First-principles data

Task: estimate the GGA-PBEsol result for a neutral Hf vacancy (site 2 of 4) in HfSiC2 (P3m1) (48-atom cell) (remark: doubtful: the cell isn't fully relaxed).
Answer: calculated widest gap near the Fermi level 0.668 eV and calculated gap between filled and empty levels 0.016 eV

Task: estimate the HSE result for Gd at the In position (Gd$_\text{In}$) in roquesite (copper indium disulfide) (1 out of 8).
Answer: calculated widest gap near the Fermi level 1.446 eV, calculated gap between filled and empty levels 1.446 eV, net spin moment of the cell 7 μB and largest spin moment on one atom 7.023 μB
Measurements on undoped CuInS2 (chalcopyrite, I-42d) find a band gap of 1.53 eV.

Task: estimate the HISS result for Mg$_7$BeC$_{16}$ (Cm, no. 8) (dopants on nearby sites).
Answer: calculated widest gap near the Fermi level 4.259 eV and calculated gap between filled and empty levels 4.259 eV

Task: estimate the MN15-L result for In at the Mg position (In$_\text{Mg}$) in dimagnesium tricarbide (Mg$_2$C$_3$) (Pnnm, no. 58) (1 out of 16).
Answer: calculated widest gap near the Fermi level 1.536 eV and calculated gap between filled and empty levels 0.000 eV

Task: estimate the r2SCAN+D3(BJ) result for In2Ga2SSe3 (P1).
Answer: calculated widest gap near the Fermi level 1.057 eV and calculated gap between filled and empty levels 1.057 eV

Q: What does revPBE0 give for Sc at the Sb position (Sc$_\text{Sb}$) in SnSb$_2$Te$_4$ (R$\bar{3}$m, no. 166) (1 out of 8)?
A: The calculated widest gap near the Fermi level is 1.391 eV and the calculated gap between filled and empty levels is 1.391 eV.

Task: estimate the AM05 result for Br at the Se position (Br$_\text{Se}$) in Zn$_7$S$_4$Se$_3$ (R3, no. 146) (1 out of 6).
Answer: calculated widest gap near the Fermi level 1.621 eV and calculated gap between filled and empty levels 0.000 eV

Q: What does HSE give for reidite (zirconium(IV) silicate) (I4$_1$/a, no. 88)?
A: The calculated widest gap near the Fermi level is 6.037 eV and the calculated gap between filled and empty levels is 6.037 eV.
In the lab, ZrSiO4 (phase not stated) shows a band gap of 6.5 eV.